Computed values

PBEsol ΔSCF on r2SCAN geometries gives a substitutional phosphorus impurity neighboring a substitutional gallium impurity in Ge (at the measured lattice, charge 0, atom: P with 3 Ge at 2.40 Å and 1 Ga at 2.41 Å, part of the defect) (remark: such values missed their lab check, which had only other elements; one k-point can split like atoms by about 0.3 eV; less sure, as charge may have moved towards the hole) a P 2p XPS chemical shift vs. P on the Ge site (q = +1) of -0.43 eV.
r2SCAN ΔSCF gives the nearest metal to an H on metal at an O vacancy holding one H (charge -1; with two electrons trapped on metals) in In-Ga-Zn oxide (amorphous, 2:3:1 metal atomic ratio) (remark: not checked against measurements; a learned potential made the glass; without the cell's charged background, about 0.2 eV higher per unit of positive charge; most sites may ionize in a larger cell; some sites aren't minima in HSE06; some sites include a lasting rearrangement of the glass; most sites are probably less stable than at charge +1) a mean Ga 2p core-level binding-energy shift over 21 Ga sites (relative to the Ga mean in the defect-free film) of -0.17 eV, a Ga 2p binding energy minus its mean value in the defect-free film (minimum over 21 Ga sites) of -0.70 eV, a highest Ga 2p core-level shift among 21 Ga sites, relative to the mean Ga 2p binding energy of the defect-free film of 0.34 eV, a mean Ga 2p binding-energy shift of the 11 sites coordinated by 3 O and 1 H, referenced to the mean for Ga in the defect-free film of 0.02 eV and a mean Ga 2p binding-energy shift of the 10 sites coordinated by 4 O and 1 H, referenced to the mean for Ga in the defect-free film of -0.38 eV.
LAK on r2SCAN geometries predicts that a Zn atom (bonded to 4 O; 2.67 Å from the defect) at interstitial H (charge -1; as H on metal; nearest metals Zn at 1.6 Å, Ga at 1.9 Å, Ga at 2.7 Å, Zn at 2.7 Å and Zn at 3.6 Å) in amorphous In-Ga-Zn oxide (In:Ga:Zn = 1:3:2) (remark: such values missed their lab check; a learned potential made the glass; usually not the lowest form at this charge; the sign means little, as η is near 1) has a C_Q (e²qQ/h) of ⁶⁷Zn of -17.8 MHz.
r2SCAN+rVV10 gives monoclinic (P21/c) ZrO2 with Sr on 3.12% of the cation sites and Nb on 6.25% of the cation sites (stress-free, one quasi-random Zr29Nb2SrO64 cell) (remark: not checked against measurements) a one third of the trace of the optical dielectric tensor of 4.97.
r2SCAN with a full core hole gives an O atom (neighbours Zn at 1.85 Å (which has 4 O), Ga at 1.86 Å (4 O), Ga at 1.88 Å (4 O)) in amorphous Ga-Zn mixed oxide with a molar Ga-to-Zn ratio of 2:1 (defect-free, melt-quenched sample 8, broadened by 1 eV, energy scale aligned to the experimental peak of ZnO) (remark: such values missed their lab check; a learned potential made the glass) an O K-edge absorption onset at a cross section of 0.25 Mb of 532.69 eV, an O K-edge XAS intensity-weighted average energy (IWAE, 528–548 eV) of 538.87 eV, a position of the 1st of 3 absorption peaks at the O K edge of 534.3 eV, an absorption peak position E_peak at the O K edge (peak 2 of 3) of 537.0 eV and an O K-edge photoabsorption peak location (no. 3 of 3) of 544.7 eV.
r2SCAN on HSE06 geometries predicts that Zn on Al's site next to interstitial Cu in alpha-Al2O3 (R-3c) (charge +1, spin 1/2, about C1 symmetry, nucleus: O with 3 Al at 1.86 to 2.07 Å, 1 Cu at 1.95 Å and 1 Zn at 2.13 Å, 1.95 Å from the atom with the most spin) has a net spin within the atom's Voronoi cell of 0.100 electrons.
HSE06 gives interstitial hydrogen neighboring tin-site zinc in rutile SnO2 (#136) (charge 0, spin 1/2, about C1 symmetry, nucleus: Sn with 6 O at 2.05 to 2.08 Å, 4.8 Å from the atom with the most spin) (remark: the isotropic part lacks core polarization) an A(¹¹⁹Sn) principal value (smallest in magnitude) of 10.6 MHz, a ¹¹⁹Sn HFC tensor principal value (second largest in magnitude) of 13.1 MHz and a largest-magnitude principal value of the ¹¹⁹Sn hyperfine tensor of 13.2 MHz.
RPBE//rev-vdW-DF2 gives N2H4 on the (110) surface of molybdenum precovered with 2.9 (CH3)3CN species per nm² (in-plane cell area 1.75 nm²) (remark: the same calculation in rev-vdW-DF2 missed its lab check on clean surfaces; the clean surface's cell may differ in width) an adsorption energy difference from the bare surface (positive if weaker) of 0.91 eV.
ωB97X-D3(BJ) gives the vapor-phase protonolysis of Ti(CH3CH(CH3)O)4 with HCl, yielding Ti(CH3CH(CH3)O)3Cl + CH3CH(CH3)OH a ΔS_r(T = 298 K, P = 1 bar) of 36.4 J/(mol K) and a ΣZPE(products) − ΣZPE(reactants) of 11.8 kJ mol⁻¹.
HSE06 ΔSCF on r2SCAN geometries predicts that an In atom (neighbours O at 2.09, 2.12, 2.12, 2.13, 2.25 and 2.46 Å; nearest metal In at 3.10 Å; 2.59 Å from the defect) at interstitial H (charge +1; as a hydroxyl; nearest metals In at 2.5 Å, In at 2.6 Å, In at 2.6 Å, In at 2.8 Å and In at 3.1 Å) in In-Ga-Zn oxide (amorphous, 10:1:1 metal atomic ratio) (remark: not checked against measurements; a learned potential made the glass; includes a lasting rearrangement of the glass; without the cell's charged background, about 0.2 eV higher per unit of positive charge) has an E_B(In 3d) − ⟨E_B(In 3d, defect-free film)⟩ of -0.09 eV.
PBE0-D3(BJ)//ωB97X-D3(BJ) gives the gas-phase dissociative electron attachment e⁻ + SnF(hmds) → Sn(hmds)⁻ + F (hmds: bis(trimethylsilyl)amido) (remark: not checked against measurements) a thermochemical threshold at 0 K of 3.98 eV.
r2SCAN ΔSCF on HSE06 geometries predicts that a Si atom (bonded to 4 O at 1.59 to 1.83 Å; 2.3 Å from the defect's centre; 2.2 Å into the amorphous SiO2 from the interface) at an O vacancy (charge +2; 3.1 Å into the amorphous SiO2 from the interface) in a stack of a-Al2O3 on a-SiO2 (remark: atoms' shifts narrowly missed their lab check; one small model of the interface; atoms move off their sites; the frozen core made Si's shifts 12% too large in test molecules; not converged with the cell's size) has an E_B(Si 2p, with defect) − E_B(Si 2p, same atom without defect) of 1.79 eV.
transition-state theory on r2SCAN+rVV10 predicts that the reaction Se-Se + H2O → Se-OH + H-Se of one molecule with one Se-Se bond in amorphous phase of As2Se3 (at one 2.46 Å bond picked for a low transition state, with the attacked Se bonded to 1 As and 1 Se, and the leaving Se to 1 As and 1 Se at an angle of 80° to the bond) (remark: not checked against measurements; a learned potential made the glass; no tunnelling or back reaction) has a log10 of the frequency factor in s⁻¹ at 25 °C, zero-point term included of 13.7, a log10(k/s⁻¹) at 400 °C, with the molecule already next to the bond of 2.2, a log10 of the reaction rate per bond in s⁻¹ at 400 °C, in equilibrium with the gas at 1 bar of -3.3, a log10 of the frequency factor in s⁻¹ at 400 °C, zero-point term included of 12.5, a log10(k/s⁻¹) at 900 °C, with the molecule already next to the bond of 6.2 and a log10 of the reaction rate per bond in s⁻¹ at 900 °C, in equilibrium with the gas at 1 bar of 0.4.
r2SCAN gives sulfur at the coincidence-lattice interface between Ir(111) and the N-terminated (000-1) face of wurtzite-structure AlN (one solute per 0.77 nm² of interface, lattice-matched at 4:3 surface cells with a 30° twist, mismatch strain of 1% and 1% taken up by AlN) (remark: this method missed its lab check; an idealized interface, with no sites tried inside the AlN; the fracture surfaces are metastable; includes a transfer of charge that parted faces wouldn't have) a Rice-Wang change in cleavage work per impurity atom (negative when embrittling), impurity left on the AlN side of the cleaved interface of -1.02 eV and a ΔW_sep/A, solute on the AlN fracture surface of -0.21 J/m2.
r2SCAN+rVV10 with HSE06 band edges predicts that germanium-site beryllium in cristobalite-like GeSe2 (#122) (atoms exchanged with reservoirs of the pure elements) (remark: not checked against measurements) has a defect formation energy E^f for a mid-gap Fermi level of 0.09 eV and a thermodynamically stable charge state at E_F = E_VBM + E_g/2 of -2 e.
transition-state theory on HSE06-D3(BJ)//r2SCAN+rVV10 gives the reaction O-V(C5H5)* + H2O → O-V(OH)* + CpH (co-reactant's ligand exchange; following O-H* + VCp2 → O-V(C5H5)* + CpH; the grafted V is bonded to one O and one OH of the surface) on α-cristobalite SiO2(101) with 4.9 single silanols per nm² (1.63 nm² cell) (remark: r2SCAN+rVV10 missed its lab check on barriers; a lower path may exist; the products lie above the transition state) a log10 of the surface reaction rate constant in s⁻¹, starting from the adsorbed state, at 300 °C of 1.8 and a log10 of the surface reaction rate constant in s⁻¹, starting from the adsorbed state, at 400 °C of 3.3.